Computed values

compound & symmetry & functional & shear modulus G [GPa] & elastic modulus (E) [GPa] & Poisson's ratio (μ) & volumetric mass density [g/cm3] & inverse volume compressibility [GPa] & universal anisotropy index (5G_V/G$_{R}$ + K$_{V}$/K$_{R}$ − 6) & observed \\
\hline
YCu$_{6}$Al$_{6}$ & Immm, no. 71 & DFT (r2SCAN) & 85.4 & 208 & 0.22 & 5.66 & 124 & 0.14 & - \\
CuGaRhO$_{4}$ & P4$_{1}$22, no. 91 & DFT (r2SCAN) & 65.3 & 175 & 0.34 & 6.75 & 171 & 0.46 & - \\
Na14LiBa14N6 & Fm-3m & DFT (r2SCAN) & 4.1 & 10.4 & 0.27 & 2.70 & 7.4 & 0.22 & - \\
Zn$_{3}$FeInO$_{6}$ & R3m, no. 160 & r²SCAN+U & 52.8 & 143 & 0.35 & 5.88 & 164 & 0.21 & - \\
Mo$_{12}$NiSi$_{3}$ & Pmmm, no. 47 & DFT (r2SCAN) & 139 & 354 & 0.28 & 9.26 & 265 & 0.22 & - \\
Y$_{6}$As$_{3}$P$_{2}$Te & C2/m, no. 12 & DFT (r2SCAN) & 56.9 & 139 & 0.22 & 5.29 & 82.0 & 0.50 & - \\
Pd$_{5}$In & P-62m, no. 189 & DFT (r2SCAN) & 47.0 & 129 & 0.37 & 11.5 & 169 & 0.29 & - \\
Sc$_{3}$Mg$_{4}$Au$_{4}$ & Immm, no. 71 & DFT (r2SCAN) & 30.6 & 81.7 & 0.33 & 7.60 & 81.8 & 0.17 & - \\
Nb$_{2}$Pd$_{2}$Pt & Immm, no. 71 & DFT (r2SCAN) & 90.6 & 240 & 0.32 & 12.4 & 227 & 0.84 & - \\
VMoPt$_{4}$ & Pmmm, no. 47 & DFT (r2SCAN) & 135 & 347 & 0.29 & 17.3 & 269 & 0.53 & - \\
BiMn$_{2}$O$_{2}$(PO$_{4}$) & Pnma, no. 62 & r²SCAN+U & 37.2 & 98.4 & 0.32 & 5.61 & 87.9 & 0.86 & - \\
YSc$_{4}$Hf & Amm2, no. 38 & DFT (r2SCAN) & 33.6 & 84.5 & 0.26 & 4.84 & 58.3 & 0.10 & - \\
MnSbSe$_{4}$ & P2/m, no. 10 & r²SCAN+rVV10 & 19.3 & 49.0 & 0.27 & 5.75 & 27.9 & 4.1 & - \\
SmTaO4 & P2/c & DFT (r2SCAN) & 75.2 & 196 & 0.30 & 8.52 & 159 & 0.24 & SmTaO4 (C2/c): density = 8.55 g/cm³ (X-ray diffraction) \\
Mg$_{4}$ZrAu$_{5}$ & P4/mmm, no. 123 & DFT (r2SCAN) & 37.2 & 99.2 & 0.33 & 10.8 & 98.8 & 1.7 & - \\
Ti$_{2}$SiAsTe$_{2}$ & P-4m2, no. 115 & r²SCAN+rVV10 & 35.7 & 87.2 & 0.22 & 5.98 & 41.1 & 2.9 & - \\